Simulation summary

compound, case, functional, remark, reaction energy (each species adsorbed separately) [eV]
the reaction Ru(CH3C(O)CHC(CH2)O)(acac)* → Ru(acac)* + CH3C(O)CHC(CH2)O* on Ru(10-11), acac: acetylacetonate, optB88-vdW//rev-vdW-DF2, "this method puts whole depositions too far uphill; close to its periodic image, so may depend on the cell's size", -0.53